Simulation summary

- GeSiO4 [P21]: DFT (PBE) average volume per atom 15.5 A^3/atom
- InAlO<sub>3</sub> [R3c, #161], using the BiAlO<sub>3</sub> cell parameters: DFT (PBEsol) average distance from each atom to its closest neighbor 1.995 angstrom, mean distance d<sub>avg</sub> of the 6 nearest atoms from the In site 2.235 angstrom
- ScHf<sub>2</sub>Zr [Pmm2, #25]: PET-OMat-S (machine-learned potential) G<sub>VRH</sub> 53.56 GPa, Young's modulus E in the Hill approximation 133.7 GPa, ν<sub>VRH</sub> 0.248, aggregate compressional wave velocity V<sub>P</sub> 4.228 km/s, polycrystalline transverse sound velocity 2.448 km/s, Debye temperature from elastic wave velocities 284.9 K
- LiCr<sub>4</sub>Co<sub>3</sub>O<sub>12</sub> [Im-3, #204]: PBE+U max. atomic spin moment m<sub>s</sub> 2.770 μB
- BaSrHfTiO6 [F-43m]: LAK average volume per atom 13.5 A^3/atom
- Li<sub>3</sub>Au [Fm-3m, #225]: WC density of states within about 0.2 eV of the Fermi energy 0.329 states/eV per atom, mean Fermi velocity ⟨v<sub>F</sub>⟩ 7.198 10⁵ m/s
- corundum-type Ti2O3 [R-3c]: PW91 (remark: doubtful) density of states within about 0.2 eV of the Fermi energy 0.408 states/eV per atom
- InB<sub>2</sub>N<sub>3</sub> [Cm, #8]: PET-OMAD-S (machine-learned potential) average volume per atom 10.6 A^3/atom